Within r2SCAN, MgNiIrAl (F4̄3m, cubic) is found to have an energy of formation of -0.60 eV per atom.

Ca₈Ir₂Pd (Cm, monoclinic) was studied in r2SCAN, where its electrons per atom (filled shells, Ir 5d) equals 8.9, its band centre from the Fermi level (filled shells, Ir 5d) equals -1.90 eV, its electrons per atom (filled shells, Pd 4d) equals 9.7 and its band centre from the Fermi level (filled shells, Pd 4d) equals -2.70 eV.

Within r2SCAN, MgIn₆Ga (P4/mmm, tetragonal) is found to have an interband ε2 (3 eV) of 4.3 and an interband ε2 (5 eV) of 0.91.

K₃Sr(BO₃)₂ (P3̄m1, trigonal) was studied in r2SCAN, where its colour CIELAB (L*) equals 21, its colour CIELAB (a*) equals -3, its colour CIELAB (b*) equals -7 and its colour CIELAB (C*) equals 7.

Within HSE06, Na₂NpTiO₆ (P4mm, tetragonal) is found to have a calculated band gap of 3.46 eV.

Y₂Au₂Al₃ (C2/m, monoclinic) was studied in r2SCAN, where its mean Bader basin volume (Y) equals 16.1 Å³, its mean Bader basin volume (Au) equals 32.1 Å³ and its mean Bader basin volume (Al) equals 14.7 Å³.

Within r2SCAN, Pb₂SBr₂ (Cmcm, orthorhombic) is found to have a r2SCAN gap without the coupling of 2.04 eV.

Within r2SCAN+U, EuCoTeO₆ (P3̄1c, trigonal) is found to have a mean Bader basin volume (Eu) of 15.7 Å³, a mean Bader basin volume (Co) of 7.1 Å³, a mean Bader basin volume (Te) of 8.5 Å³ and a mean Bader basin volume (O) of 13.2 Å³.